- Pt2Mo-type VNi2 in Immm, orthorhombic, r2SCAN-optimized geometry with lattice parameters a < b < c: HSE06 + Boltzmann transport with a constant mean free path (remark: not checked against measurements) three-axis average of the transverse orbital MR at a field-mean free path product of 100 T nm 0.52 %, three-axis average of the transverse orbital MR at a field-mean free path product of 1000 T nm 18 %, longitudinal orbital MR (three-axis average, field × mean free path = 100 T nm) 0.42 %, longitudinal orbital MR (three-axis average, field × mean free path = 1000 T nm) 13 %